{"formula": "wurtzite AlN(0001) capacitor with shorted RuAl(110) electrodes", "case": "8 cation planes thick, CsCl-type RuAl strained to fit the film, abrupt single-domain model, polarized from bottom to top, with one N vacancy in the outermost layer at the bottom interface, one per 83 Å², neutral cell", "xc": "r2SCAN+rVV10", "remark": "not checked against measurements; the electrode is strained by up to 6.2%; an electrode reconstructed", "relaxed d_min(vac–Ru) [Å]": 1.70, "relaxed d_min(vac–N) [Å]": 2.88, "relaxed d_min(vac–Al) [Å]": 1.72}
{"formula": "Ru/o-HfO₂/Ru stack in short circuit ((111)-oriented Pca2_1 film, (0001)-oriented metal)", "case": "6 cation planes thick, hcp Ru strained to fit the film, abrupt single-domain model, polarization counted from cubic fluorite, polarized from bottom to top, with one O vacancy just under cation plane 6 from the bottom (by its place in the cubic fluorite), on a site that is fourfold in the bulk, one per 45 Å², neutral cell", "xc": "r2SCAN+rVV10", "remark": "not checked against measurements; the vacancy moved to another sort of site, and these values are for that one", "relaxed d_min(vac–Ru) [Å]": 1.79, "relaxed d_min(vac–O) [Å]": 2.33, "relaxed d_min(vac–Hf) [Å]": 2.10}